{"formula": "WOF4(ads) → WF4(ads) + O(ads) on tetragonal WSi2(112) (Si termination, Si precoverage 14.5 nm⁻²)", "case": "lateral cell area: 1.24 nm²", "xc": "RPBE//rev-vdW-DF2", "remark": "the search may have missed a lower arrangement of the layer; only an estimate, as no saddle converged", "TS energy vs. gas-phase reactant [eV]": 0.96}
{"formula": "the reaction Rh(acac)3* → Rh(acac)2* + acac* on Rh(111) precovered with 11.4 Al per nm²", "case": "1.57 nm² cell, acac: acetylacetonate", "xc": "rev-vdW-DF2", "remark": "this method missed its lab check on clean surfaces' barriers; the layer has a lower arrangement that the search missed; the barrier may be far too high, as the path may not begin at the reactant's lowest pose; the search may have missed a lower arrangement of the layer; the path may rise further; only an estimate, as no saddle converged; further bonds break past the saddle", "TS energy vs. gas-phase reactant [eV]": -0.40}
{"formula": "SiH3CH3* → SiH2CH3* + H* on Si-terminated Mo3Si(110) with 17.7 Si/nm² preadsorbed", "case": "lateral cell area: 1.35 nm²", "xc": "RPBE//rev-vdW-DF2", "remark": "the search may have missed a lower arrangement of the layer", "TS energy vs. gas-phase reactant [eV]": 0.97}
{"formula": "Ru(CO)5* → Ru(CO)4* + CO* on Al-terminated RuAl(100) with 6.2 CO nm⁻² preadsorbed", "case": "lateral cell area: 1.61 nm²", "xc": "rev-vdW-DF2", "remark": "this method missed its lab check on clean surfaces' barriers; any barrier to entering the layer is left out", "TS energy vs. gas-phase reactant [eV]": -1.87}